First-principles data

According to one-shot HSE06 on r2SCAN+rVV10 orbitals and geometries, a T-phase (P42/nmc) HfO2 (001) film with 2 layers of metal ions and vacuum on both sides (H2O adsorbed on both surfaces at 2 per 25 Å² each, indexed to lattice parameters 3.6, 3.6 and 5.2 Å) (remark: this method missed its lab check; it may have no barrier to the lower form; sensitive to the arrangement of H; only metastable; the k-mesh can miss a band edge) has an ionisation energy (from the bulk band edge, face with the higher vacuum level) of 6.60 eV and an ionisation energy (from the bulk band edge, face with the lower vacuum level) of 6.11 eV.

At the r2SCAN+rVV10 level, an isolated slab with 6 metal-atom layers built from bulk antipolar Pbca ZrO2 in the (001) orientation (Miller indices referred to a 10.1 × 5.3 × 5.1 Å cell, clean surfaces, 2 Gd substituting for Zr and 1 O vacancy per 53 Å² cell, dopants in the central layers) (remark: not checked against measurements; the doped film is only metastable; the k-mesh can miss a band edge; 4f levels left out) shows an ionisation energy (face with the higher vacuum level) of 6.95 eV, an ionisation energy (face with the lower vacuum level) of 6.53 eV, an electron affinity (face with the higher vacuum level) of 3.09 eV, an electron affinity (face with the lower vacuum level) of 2.67 eV and a calculated band gap (counting any surface states) of 3.9 eV.

According to r2SCAN+rVV10, a free-standing 7-cation-layer film of hexagonal P-3m1 La2O3 with (11-20) faces (indexing cell: 3.9 × 3.9 × 6.1 Å, adsorbates: none) (remark: not checked against measurements; the k-mesh can miss a band edge) has an ionisation energy (mean of both faces) of 4.08 eV, an electron affinity (mean of both faces) of 0.92 eV and a calculated band gap (counting any surface states) of 3.2 eV.

According to one-shot HSE06 on r2SCAN+rVV10 orbitals and geometries, a free-standing θ-Al2O3(100) slab (C2/m) with 6 cation layers (p(2×1), on each face 1 O each exchanged for 2 Cl per 33 Å² cell, hkl on a = 11.8, b = 2.9, c = 5.6 Å) (remark: not checked against measurements; the k-mesh can miss a band edge) has an ionisation energy (mean of both faces) of 9.04 eV, an electron affinity (mean of both faces) of 3.88 eV and a calculated band gap (counting any surface states) of 5.2 eV.

According to r2SCAN+rVV10, a free-standing (001) film of 6 cation layers cut from polar orthorhombic (Pca21) Hf0.5Zr0.5O2 (polar axis c, Hf and Zr in alternate planes, 1×2 cell, with 2 × (OH⁻ added on the positive face and H⁺ added on the negative face), doped with 1 Mg for Hf and 1 O vacancy per 53 Å² cell, dopants in the outermost cation layer at the polarization's positive face) (remark: not checked against measurements; sensitive to the arrangement of H; the k-mesh can miss a band edge) has an ionisation energy (polarization's positive face) of 6.86 eV, an ionisation energy (polarization's negative face) of 5.55 eV, an electron affinity (polarization's positive face) of 3.11 eV, an electron affinity (polarization's negative face) of 1.80 eV and a calculated band gap (counting any surface states) of 3.7 eV.

At the r2SCAN+rVV10 level, a freestanding (-111)-oriented monoclinic ZrO2 (P21/c) thin film with a thickness of 6 cation layers (without passivation, 1 Hf_Zr per 44 Å² cell, dopants in the first subsurface cation plane) (remark: not checked against measurements; the k-mesh can miss a band edge) shows an ionisation energy (face near the dopants) of 6.86 eV, an ionisation energy (far face) of 6.84 eV, an electron affinity (face near the dopants) of 2.96 eV, an electron affinity (far face) of 2.94 eV and a calculated band gap (counting any surface states) of 3.9 eV.

At the r2SCAN+rVV10 level, a free-standing (0001) film of 7 cation layers cut from α (corundum, R-3c) Al2O3 (indexed on a 4.8 × 4.8 × 13.0 Å cell, 2×2 cell, bare, doped with 1 Ga for Al per 78 Å² cell, dopants in the middle layers) (remark: not checked against measurements; the k-mesh can miss a band edge) shows an ionisation energy (face with the higher vacuum level) of 6.67 eV, an ionisation energy (face with the lower vacuum level) of 6.59 eV, an electron affinity (face with the higher vacuum level) of 1.31 eV, an electron affinity (face with the lower vacuum level) of 1.23 eV and a calculated band gap (counting any surface states) of 5.4 eV.

According to r2SCAN+rVV10, a free-standing (100) film of 6 cation layers cut from polar orthorhombic (Pca21) Hf0.5Zr0.5O2 (polar axis c, Hf and Zr in alternate planes, 1×2 cell, bare, doped with 2 In for Hf and 1 O vacancy per 51 Å² cell, dopants in the middle layers) (remark: not checked against measurements; the doped film is only metastable; the k-mesh can miss a band edge) has an ionisation energy (face with the higher vacuum level before doping) of 7.47 eV, an ionisation energy (face with the lower vacuum level before doping) of 7.65 eV, an electron affinity (face with the higher vacuum level before doping) of 3.82 eV, an electron affinity (face with the lower vacuum level before doping) of 3.99 eV and a calculated band gap (counting any surface states) of 3.6 eV.